Computed values

crystal	symmetry	system	functional	remark	result
CuTeSeCl(001) slab	P2_1/c	-	the study of adsorption in HSE06+D4 (starting from r²SCAN+rVV10's structures)	-	ΔE_ads(CO) at the HSE06-D4 level -0.19 eV
NaUF6(210) slab	Fm-3m	-	r²SCAN+rVV10	perhaps lowered by a distortion	E_surf 0.20 J m⁻²
NbGeAs(001) slab	P4/nmm	-	DFT (r2SCAN)	-	work function 5.21 eV
LaNiRuGe2	I-4m2	-	DFT (r2SCAN)	-	calculated density 8.15 g cm⁻³; formation energy ΔEcp relative to the most competing phases 43 meV atom⁻¹; atomisation energy per atom 5.20 eV per atom; density of states at the Fermi level 0.47 per eV per atom
Ca3Au5	P-62m	-	DFT (r2SCAN)	-	computed VBM–CBM gap 0.00 eV
Na3Ca3AlP4	P6_3mc	Mg on the Al site (Mg_Al)	the study of a defect (r²SCAN, against HSE06's band edges)	-	ΔEf of the defect at midgap under optimal growth conditions for its formation 0.34 eV
Ag2SiS3	P2_1/c	-	G0W0@r²SCAN (with r²SCAN's spin-orbit coupling added)	-	computed G0W0+SOC direct band gap 2.82 eV; computed offset of the smallest direct gap above the band gap in G0W0 with SOC 0.20 eV
Sc2Ge	Pnma	-	r²SCAN+rVV10	-	bulk elastic modulus 77 GPa
BaSr3Ti4O12	I4mm	(112) surface	DFT (r2SCAN)	-	E_surf 1.22 J m⁻²
Ca2RuZn3(10-11) slab	R-3m	-	DFT (r2SCAN)	-	adsorption energy of intact N2 (r²SCAN) -1.03 eV
Zr4MoZn3	Im-3m	face: (1 0 0)	DFT (r2SCAN)	-	(100) surface energy (lowest-energy termination) 1.77 J m⁻²
Hf2Zn3Al3	Pmmm	-	DFT (r2SCAN)	-	net spin moment 0.00 μ_B/atom
Co9Ge4B2	I-42m	-	DFT (r2SCAN)	-	bulk elastic modulus 207 GPa
Cu12OsO4(PO4)3	P1	-	DFT (r2SCAN)	-	cell volume per atom 11.4 Å^3/atom
Er2ZnS4	Pnma	-	hybrid DFT (HSE06)	4f levels left out	computed Eg^dir 3.32 eV; computed fundamental gap including spin–orbit effects 3.28 eV
Hf3TiN2	Amm2	-	DFT (r2SCAN)	-	calculated density 11.59 g cm⁻³; formation energy ΔEcp relative to the most competing phases 35 meV atom⁻¹; atomisation energy per atom 6.91 eV per atom; density of states at the Fermi level 0.42 per eV per atom
MgZn15Nb8N24	P1	-	r²SCANh	-	computed fundamental gap including spin–orbit effects 3.08 eV; calculated density 5.74 g cm⁻³; formation energy ΔEcp relative to the most competing phases 4 meV atom⁻¹
Y2NiF8	C2/m	-	r²SCAN+U	-	modulus of rigidity (G) 41 GPa; elastic modulus (E) 107 GPa
Ag16In15GaSe16S16	C2	(201) surface	DFT (r2SCAN)	-	E_surf 0.39 J m⁻²
BaGa2As2(001) slab	P2/m	-	DFT (r2SCAN)	-	E_surf 0.45 J m⁻²
In5Te	Cm	-	r²SCAN+rVV10	-	net spin moment 0.00 μ_B/atom
Ba8Ca7HgMo8F56(02-1) slab	P1	-	r²SCAN+U	perhaps lowered by a distortion	E_surf 0.50 J m⁻²
Nb5B6	Cmmm	-	r²SCAN+rVV10	-	modulus of rigidity (G) 217 GPa; elastic modulus (E) 519 GPa
Fe6CoSi	P4/mmm	(100) surface	DFT (r2SCAN)	-	H adsorption energy (r2SCAN) -0.82 eV; N adsorption energy (r2SCAN) -1.19 eV; r²SCAN adsorption energy difference ΔE_H* − ΔE_N* 0.37 eV